{"compound": "m-HfO2", "system": "Te_{O}, charge -1, spin 1/2, on the O site with 3 Hf at a mean 2.08 Å, about C1 symmetry, nucleus: Hf with 7 O at 2.05 to 2.24 Å, 3.45 Å from the atom with the most spin", "method": "r2SCAN on HSE06 geometries", "remark": "hardly checked against measurements for such a metal; the orbital term is left out, and may be large; the isotropic part lacks core polarization", "¹⁷⁷Hf Fermi contact hyperfine interaction [MHz]": 6.24, "axial part (A∥ − A_iso)/2 of the ¹⁷⁷Hf hyperfine tensor [MHz]": -0.29}
{"compound": "HfZrO4", "space_group": "Pc", "system": "C on O's site next to Si on Hf's site, polar orthorhombic phase, Hf and Zr in alternate (001) planes, charge -1, spin 1/2, on the O site with 2 Hf and 2 Zr at a mean 2.19 Å, about C1 symmetry, nucleus: Hf with 6 O at 2.04 to 2.36 Å and 1 C at 2.35 Å, 2.35 Å from the atom with the most spin", "method": "HSE06", "remark": "this charge is never the stable one; the isotropic part lacks core polarization", "¹⁷⁷Hf Fermi contact hyperfine interaction [MHz]": 68.0, "axial part (A∥ − A_iso)/2 of the ¹⁷⁷Hf hyperfine tensor [MHz]": 9.49}